First-principles data

CsPH (P1); DD-r2SCANH; theoretical widest gap near the Fermi level: 3.878 eV; theoretical gap between filled and empty levels: 3.878 eV
CdZn2Se3, neutral Zn vacancy in a sheet, 36-atom cell; HSE06; theoretical widest gap near the Fermi level: 3.075 eV
Ca6Sn2O (Fm-3m), lead replacing tin, site fraction 1/8; r2SCAN; theoretical widest gap near the Fermi level: 0.455 eV; theoretical gap between filled and empty levels: 0.455 eV
Pd7Cu5 (100) (C2/m), slab thickness = 3.6 Å; r2SCAN; mean distance to the nearest neighbour: 2.510 Å; distance between the film's outermost nuclei: 2.405 Å; shortest distance between two atoms: 2.421 Å